DFT results

At the DFT (PBEsol) level, TiZrPb2O6 in Imm2, #44 shows a mixing energy relative to PbZrO3 and PbTiO3 in the Amm2 structure of 5.294 meV atom⁻¹.